Pb4TeS3 (Pm-3m, #221) by HSEsol (remark: doubtful: it includes the strain energy of another functional's geometry) -> alloy formation enthalpy from the Fm-3m parent compounds PbS and PbTe 79.78 meV per atom